formula & symmetry & case & theory & remark & result \\
\hline
Al$_3$Sc (scandium trialuminide) & Pm$\bar{3}$m, #221 & vacancy-mediated migration of Au, at an Al lattice site with a paired Al vacancy, rich limits bounded by the pure elements or by spontaneously forming vacancies, no competing compounds included & RPBE on r2SCAN geometries & the same calculation in r2SCAN missed its lab check; diffusion in real samples may be far faster & activation energy of diffusion with equilibrium vacancies (Al-rich) 2.35 eV; activation energy of diffusion with equilibrium vacancies (Sc-rich) 1.77 eV \\
MoSi$_2$ (moly disilicide) & I4/mmm, #139 & vacancy-mediated migration of Au, at a Mo lattice site with a paired Mo vacancy, rich limits bounded by the pure elements or by spontaneously forming vacancies, no competing compounds included & optB86b-vdW on r2SCAN geometries & the same calculation in r2SCAN missed its lab check; may not be converged with the cell's size; an upper bound; diffusion in real samples may be far faster & activation energy of diffusion with equilibrium vacancies (Mo-rich) 9.13 eV; activation energy of diffusion with equilibrium vacancies (Si-rich) 7.76 eV \\
Cu (copper) & Fm$\bar{3}$m, #225 & vacancy-mediated migration of Ru, Cu-site substitutional–vacancy pair, vacancy also on the Cu site & optB86b-vdW on r2SCAN geometries & the same calculation in r2SCAN missed its lab check on differences between solutes & activation energy of diffusion with equilibrium vacancies 2.32 eV; activation energy of diffusion at a fixed vacancy concentration 1.18 eV \\
NiAl (nickel monoaluminide) & Pm$\bar{3}$m, #221 & vacancy-mediated migration of Zn, at a Ni lattice site with a paired Ni vacancy, rich limits bounded by the pure elements or by spontaneously forming vacancies, no competing compounds included & PBEsol on r2SCAN geometries & the same calculation in r2SCAN missed its lab check; an upper bound; diffusion in real samples may be far faster & activation energy of diffusion with equilibrium vacancies (Ni-rich) 3.77 eV; activation energy of diffusion with equilibrium vacancies (Al-rich) 2.65 eV \\